Crystal & Symmetry & Method & Remark & Result & measured \\
\hline
LaIrGa3 & I4mm & PET-OMat-S (machine-learned potential) & - & elastic stiffness constant C$_{44}$ 27.35 GPa; ν$_H$ 0.360; isotropic aggregate V$_P$ 3.614 km/s; polycrystalline transverse sound velocity 1.689 km/s; elastic Debye temperature θ$_D$ 207.5 K & - \\
Sr$_2$SCl$_2$ & C2/m & vdW-DF-C09 & - & elastic stiffness constant C$_{44}$ 13.06 GPa; ν$_H$ 0.278 & - \\
Pd$_6$InSb & P$\bar{6}$m2 & MACE-MPA-0 (machine-learned potential) & - & elastic stiffness constant C$_{44}$ 25.68 GPa; ν$_H$ 0.381; isotropic aggregate V$_P$ 4.087 km/s; polycrystalline transverse sound velocity 1.794 km/s; elastic Debye temperature θ$_D$ 236.5 K & - \\
RhCo & P4/mmm & PET-OMat-S (machine-learned potential) & - & elastic stiffness constant C$_{44}$ 167.7 GPa; ν$_H$ -0.052; isotropic aggregate V$_P$ 4.553 km/s; polycrystalline transverse sound velocity 3.298 km/s; elastic Debye temperature θ$_D$ 459.3 K & - \\
Mg2CdN2 & I4/mmm & PET-OMAD-S (machine-learned potential) & - & elastic stiffness constant C$_{44}$ 46.90 GPa; ν$_H$ 0.251; isotropic aggregate V$_P$ 6.387 km/s; polycrystalline transverse sound velocity 3.681 km/s; elastic Debye temperature θ$_D$ 520.2 K & - \\
SnGe7C2 & I-4m2 & r²SCAN & - & elastic stiffness constant C$_{44}$ 63.63 GPa; ν$_H$ 0.251; empirical-model Hv 7.743 GPa; isotropic aggregate V$_P$ 5.221 km/s; polycrystalline transverse sound velocity 3.012 km/s; elastic Debye temperature θ$_D$ 372.3 K & - \\
LaPdGeP & P4/nmm & PET-OMat-S (machine-learned potential) & - & elastic stiffness constant C$_{44}$ 33.73 GPa; ν$_H$ 0.305; isotropic aggregate V$_P$ 4.367 km/s; polycrystalline transverse sound velocity 2.315 km/s; elastic Debye temperature θ$_D$ 276.7 K & - \\
KCuH$_2$ & I$\bar{4}$2d & AM05 & - & elastic stiffness constant C$_{44}$ 15.06 GPa; ν$_H$ 0.288; isotropic aggregate V$_P$ 4.072 km/s; polycrystalline transverse sound velocity 2.222 km/s; elastic Debye temperature θ$_D$ 310.5 K & - \\
Ti2Ta5 & I4/mmm & EAM (force field) & - & elastic stiffness constant C$_{44}$ 81.42 GPa; ν$_H$ 0.336; isotropic aggregate V$_P$ 4.224 km/s; polycrystalline transverse sound velocity 2.099 km/s; elastic Debye temperature θ$_D$ 267.7 K & - \\
MgZrAl & P$\bar{6}$2m & PET-OMat-S (machine-learned potential) & - & elastic stiffness constant C$_{44}$ 74.85 GPa; ν$_H$ 0.227; isotropic aggregate V$_P$ 6.247 km/s; polycrystalline transverse sound velocity 3.715 km/s; elastic Debye temperature θ$_D$ 450.6 K & - \\
SrSc$_4$Zn$_5$ & P4/mmm & PET-OMat-S (machine-learned potential) & - & elastic stiffness constant C$_{44}$ 46.16 GPa; ν$_H$ 0.267; isotropic aggregate V$_P$ 4.668 km/s; polycrystalline transverse sound velocity 2.633 km/s; elastic Debye temperature θ$_D$ 318.3 K & - \\
Nb$_2$Fe & I4/mcm & PET-OMat-S (machine-learned potential) & - & elastic stiffness constant C$_{44}$ 53.54 GPa; ν$_H$ 0.399; isotropic aggregate V$_P$ 5.232 km/s; polycrystalline transverse sound velocity 2.149 km/s; elastic Debye temperature θ$_D$ 287.8 K & - \\
Cd$_2$SeTe & I$\bar{4}$2d & HSE06 & - & elastic stiffness constant C$_{44}$ 22.22 GPa; ν$_H$ 0.345; isotropic aggregate V$_P$ 3.435 km/s; polycrystalline transverse sound velocity 1.671 km/s; elastic Debye temperature θ$_D$ 176.0 K & - \\
Ba$_2$InO$_4$ & I4/mmm & SevenNet-l3i5 (machine-learned potential) & - & elastic stiffness constant C$_{44}$ 33.68 GPa; ν$_H$ 0.308; isotropic aggregate V$_P$ 4.692 km/s; polycrystalline transverse sound velocity 2.469 km/s; elastic Debye temperature θ$_D$ 314.3 K & - \\
NiAu$_4$Zn$_3$ & P4/mmm & PET-OMat-S (machine-learned potential) & - & elastic stiffness constant C$_{44}$ 46.75 GPa; ν$_H$ 0.428 & - \\
Sc$_5$ZrIn$_4$ & P4/mmm & MACE-MPA-0 (machine-learned potential) & doubtful: it relaxed to a cell whose proportions differ from the given one's by over 8% & elastic stiffness constant C$_{44}$ 58.31 GPa; ν$_H$ 0.266; isotropic aggregate V$_P$ 4.472 km/s; polycrystalline transverse sound velocity 2.526 km/s; elastic Debye temperature θ$_D$ 294.5 K & - \\
Sc2NiAg & P4/mmm & PET-OMat-S (machine-learned potential) & - & elastic stiffness constant C$_{44}$ 42.33 GPa; ν$_H$ 0.325; isotropic aggregate V$_P$ 4.786 km/s; polycrystalline transverse sound velocity 2.439 km/s; elastic Debye temperature θ$_D$ 310.1 K & - \\
InGa$_3$Al$_2$N$_6$ & P31m & PET-MAD-S 1.6 (machine-learned potential) & - & elastic stiffness constant C$_{44}$ 93.05 GPa; ν$_H$ 0.260; empirical-model Hv 16.06 GPa; isotropic aggregate V$_P$ 7.724 km/s; polycrystalline transverse sound velocity 4.399 km/s; elastic Debye temperature θ$_D$ 642.4 K & - \\
CsLiMgS$_2$ & I$\bar{4}$m2 & PET-OMAD-S (machine-learned potential) & - & elastic stiffness constant C$_{44}$ 14.44 GPa; ν$_H$ 0.211; isotropic aggregate V$_P$ 4.092 km/s; polycrystalline transverse sound velocity 2.475 km/s; elastic Debye temperature θ$_D$ 282.8 K & - \\
Sr2CN2F2 & P-3m1 & SevenNet-l3i5+D3(BJ) (machine-learned potential) & - & elastic stiffness constant C$_{44}$ 12.35 GPa; ν$_H$ 0.342; isotropic aggregate V$_P$ 4.753 km/s; polycrystalline transverse sound velocity 2.330 km/s; elastic Debye temperature θ$_D$ 302.7 K & - \\
Y$_2$FeGa$_6$ & Fm$\bar{3}$m & PBEsol & - & elastic stiffness constant C$_{44}$ 19.52 GPa; largest atomic spin magnetic moment 1.544 μ_B; ν$_H$ 0.330; isotropic aggregate V$_P$ 4.569 km/s; polycrystalline transverse sound velocity 2.299 km/s; elastic Debye temperature θ$_D$ 295.9 K & - \\
Pt$_2$ZnGa$_2$ & P4/mbm & PET-OMat-S (machine-learned potential) & - & elastic stiffness constant C$_{44}$ 47.55 GPa; ν$_H$ 0.380; isotropic aggregate V$_P$ 3.831 km/s; polycrystalline transverse sound velocity 1.685 km/s; elastic Debye temperature θ$_D$ 223.9 K & - \\
RbLuO$_2$ & P6$_3$/mmc & MACE-MPA-0 (machine-learned potential) & - & elastic stiffness constant C$_{44}$ 33.14 GPa; ν$_H$ 0.247; isotropic aggregate V$_P$ 4.536 km/s; polycrystalline transverse sound velocity 2.630 km/s; elastic Debye temperature θ$_D$ 340.9 K & - \\
CdSnO$_3$ & R3c & HSE06 & - & elastic stiffness constant C$_{44}$ 80.74 GPa; ν$_H$ 0.301; isotropic aggregate V$_P$ 6.178 km/s; polycrystalline transverse sound velocity 3.296 km/s; elastic Debye temperature θ$_D$ 474.4 K & CdSnO3 (perovskite structure, Pnma): longitudinal speed of sound 6.33 km/s (polycrystal), transverse speed of sound 3.38 km/s (polycrystal) \\
AuAg$_4$ & I4/m & EAM (force field) & - & elastic stiffness constant C$_{44}$ 50.67 GPa; ν$_H$ 0.357; isotropic aggregate V$_P$ 3.472 km/s; polycrystalline transverse sound velocity 1.636 km/s; elastic Debye temperature θ$_D$ 213.7 K & - \\
Pt$_2$Ag$_3$ & R$\bar{3}$m & EAM (force field) & - & elastic stiffness constant C$_{44}$ 36.53 GPa; ν$_H$ 0.359; isotropic aggregate V$_P$ 3.844 km/s; polycrystalline transverse sound velocity 1.800 km/s; elastic Debye temperature θ$_D$ 241.4 K & - \\
TiCoSi4 & R-3m & SevenNet-l3i5 (machine-learned potential) & - & elastic stiffness constant C$_{44}$ 73.80 GPa; ν$_H$ 0.369; isotropic aggregate V$_P$ 6.356 km/s; polycrystalline transverse sound velocity 2.893 km/s; elastic Debye temperature θ$_D$ 396.5 K & - \\
FeCu$_4$Pd$_4$ & I4/mmm & SevenNet-0 (machine-learned potential) & - & elastic stiffness constant C$_{44}$ 54.72 GPa; highest zone-center phonon frequency of the computed cell 215.9 1/cm; ν$_H$ 0.382; isotropic aggregate V$_P$ 4.253 km/s; polycrystalline transverse sound velocity 1.861 km/s; elastic Debye temperature θ$_D$ 263.2 K & - \\
Zr4Ag3 & I4/mmm & PET-MAD-S 1.6 (machine-learned potential) & - & elastic stiffness constant C$_{44}$ 67.92 GPa; ν$_H$ 0.320; isotropic aggregate V$_P$ 4.351 km/s; polycrystalline transverse sound velocity 2.240 km/s; elastic Debye temperature θ$_D$ 271.9 K & - \\
CaScPt$_2$Al & I$\bar{4}$m2 & PET-MAD-S 1.6 (machine-learned potential) & - & elastic stiffness constant C$_{44}$ 28.23 GPa; ν$_H$ 0.356; isotropic aggregate V$_P$ 4.029 km/s; polycrystalline transverse sound velocity 1.906 km/s; elastic Debye temperature θ$_D$ 233.3 K & - \\
Sr$_2$RhGa & R3m & MACE-MPA-0 (machine-learned potential) & - & elastic stiffness constant C$_{44}$ 6.97 GPa; ν$_H$ 0.323; isotropic aggregate V$_P$ 2.928 km/s; polycrystalline transverse sound velocity 1.496 km/s; elastic Debye temperature θ$_D$ 155.6 K & - \\
Cd$_4$FeOSe$_4$ & I$\bar{4}$ & CHGNet 0.3.0 (machine-learned potential) & - & elastic stiffness constant C$_{44}$ 11.95 GPa; ν$_H$ 0.413; isotropic aggregate V$_P$ 3.380 km/s; polycrystalline transverse sound velocity 1.299 km/s; elastic Debye temperature θ$_D$ 149.3 K & - \\